With HSE06, we obtain for an In dangling bond with two P and one O back bonds near the interface between Al2O3 and In-terminated InP(001) (InP side, 0.4 Å from interface 1, i.e. the upper (001) face of InP with cation termination meeting Al2O3) (remark: one site in one model) a spin-only total magnetic moment of the supercell, charge state +1 of 0.00 μB, a nearest-neighbour distance of the In atom (In–O), q = +1 of 2.072 angstrom and an IAO-based partial atomic charge on In at total charge +1 of 0.74 e.

With HSE06, we obtain for a single S atom adsorbed on free-standing pentagonal PdS2 monolayer (remark: such sites, shapes and spins missed their lab check) a total magnetic moment (spin only) in charge state 0 of 0.0 μB and a total magnetic moment (spin only) in charge state -1 of 1 μB.

Calculations on oxygen-vacancy–hydrogen complex near the interface of an amorphous HfO2 film on amorphous In3GaZn2O8 (within non-crystalline In3GaZn2O8, 0.5 Å from interface no. 1) with HSE06 (remark: one site in one model; the passivant doesn't stay bonded at the defect) yield a spin-only total magnetic moment of the supercell, charge state +1 of 0.00 μB, a nearest-neighbour distance of the H atom (H–O), q = +1 of 0.975 angstrom and an IAO-based partial atomic charge on H at total charge +1 of 0.36 e.

Calculations on a Si vacancy near the SiO2/Si(110) interface (2.9 Å on the Si side of interface 1, site bonded to 4 Si atoms) with HSE06 (remark: one site in one model) yield a spin-only total magnetic moment of the supercell, charge state +1 of 1 μB, a d_min(Si–Si) across the vacancy, q = +1 of 2.79 angstrom and a largest Hirshfeld atomic magnetic moment, on Si, in charge state +1 of 0.35 μB.

Calculations on an As dangling bond (backed by one Al, one Ga and one In) with added Cl near the interface of Al2O3 on As-terminated In0.5Ga0.5As(001) (0.8 Å deep in In0.5Ga0.5As, measured from interface 2, its As-terminated (001) bottom face adjoining Al2O3) with HSE06 (remark: one site in one model) yield a spin-only total magnetic moment of the supercell, charge state 0 of 0.00 μB, a nearest-neighbour distance of the Cl atom (Cl–As), q = 0 of 2.267 angstrom and an IAO-based partial atomic charge on Cl at total charge 0 of -0.18 e.

With HSE06, we obtain for F on S's site in free-standing monolayer 1T-HfS2 (remark: a carrier spreads over the cell; such sites, shapes and spins missed their lab check) a total magnetic moment (spin only) in charge state 0 of 1 μB, a nearest-neighbor F–Hf distance in charge state 0 of 2.33 angstrom and a Bader partial charge on the F atom, cell charge 0 of -0.84 e.

Calculations on a Si dangling bond (backed by two O and one Si) with added Cl near the interface of SiO2 on Si0.75Ge0.25(110) strained to Si (within non-crystalline SiO2, 1.4 Å from interface no. 1) with HSE06 (remark: one site in one model) yield a spin-only total magnetic moment of the supercell, charge state 0 of 0.00 μB, a nearest-neighbour distance of the Cl atom (Cl–Si), q = 0 of 2.033 angstrom and an IAO-based partial atomic charge on Cl at total charge 0 of -0.28 e.

With r2SCAN, we obtain for an extra Na atom in hydrogenated amorphous silicon carbide (SiC:H) with 42% H (charge +1, mean over cells) (remark: the glass is a bond-switching model) a N↑ − N↓ at the saddle point of migration of 0 μB, a distance between Na and the closest neighboring atom in the activated state of migration of 1.98 angstrom and an E_strain of the glass (transition state of migration) of 0.37 eV.